DFT results

| crystal | space group | case | method | remark | formation enthalpy [eV/atom] |
|---|---|---|---|---|---|
| PtNi3Cu2Al4 | P3m1 | - | PET-OMat-S (machine-learned potential) | - | -0.45 |
| Na₂TiMoO₆ | R3 | - | rSCAN | doubtful: it includes the strain energy of another functional's geometry | -2.57 |
| ScAl3N4 | Cm | Cm order with 46% unlike pairs | DFT-PBEsol | doubtful: it includes the strain energy of another functional's geometry | -1.52 |
| VNbO4 | Cmmm | - | WC | - | -2.64 |
| In₃Ga₂AlSb₆ | P3m1 | P3m1 order with 25% unlike pairs | DFT (r2SCAN) | doubtful: it includes the strain energy of another functional's geometry | -0.22 |
| In₂AsP | P2₁/m | - | PBE+D3(BJ) | doubtful: it includes the strain energy of another functional's geometry | -0.06 |
| Sn₅Ge₃Pb₂ | Cm | - | PET-MAD-S 1.6 (machine-learned potential) | - | 0.09 |
| SnGeSi₆ | P1 | P1 order with 56% unlike pairs | DFT-PBEsol | doubtful: it includes the strain energy of another functional's geometry | 0.08 |
| Sr₂ZrRuO₆ | P4/mmm | - | SevenNet-0 (machine-learned potential) | - | -2.49 |
| SrCaTi₂O₆ | I-42m | - | DFT (LDA) | - | -3.59 |
| ZnBi2SnO6 | R3 | - | DFT-PBE | - | -1.25 |
| SrAl₂SnO₆ | P4/mmm | - | DFT-PBEsol | doubtful: it includes the strain energy of another functional's geometry | -2.55 |